Calculated properties

[r²SCAN] PtCu2Au (#123): Vzz(Au) = 7.29 ×10²¹ V/m², asymmetry parameter of the electric field gradient at Au = 0.00, magnitude of e²qQ/h at the Au site = 96.4 MHz, highest zero-field quadrupole resonance frequency of the Au nuclei = 48.2 MHz
[r²SCAN] KO2 (#71): mean Bader basin volume V_Bader of K = 18.5 Å3, mean Bader basin volume V_Bader of O = 15.9 Å3
[r²SCAN with HSE06 band edges] ZnInGaO4 (R3m), Gd on Zn's site (remark: further charges may be stable; 4f levels left out): (+/0) CTL above the VBM = 2.98 eV, (+/0) CTL below the CBM = 0.03 eV
[r²SCAN+rVV10] I41md NbAs(001) on R-3m B(01-12) (remark: this method failed a lab check: work of separation): interfacial work of separation = 2.79 J m⁻²
[r²SCAN+U+rVV10] Ti3SeCl7 (#143): 1D u_rms(Ti) at 0 K = 0.049 Å, 1D u_rms(Se) at 0 K = 0.044 Å, 1D u_rms(Cl) at 0 K = 0.058 Å
[r²SCAN] Y4GaSn (C2/c): asymmetry parameter of the electric field gradient at Ga = 0.12, asymmetry parameter of the electric field gradient at Sn = 0.17
[r²SCAN with spin–orbit coupling] V2Mn3Si (#65): MAE density = 0.13 MJ/m³, magnetocrystalline energy = 0.013 meV per magnetic atom, anisotropy field = 0.44 T, dimensionless magnetic hardness (κ) = 0.56
[r²SCAN+rVV10] LaSb5O12 (10-14) (R-3m)/KI (110) (Fm-3m) interface: interfacial work of separation = 0.32 J m⁻²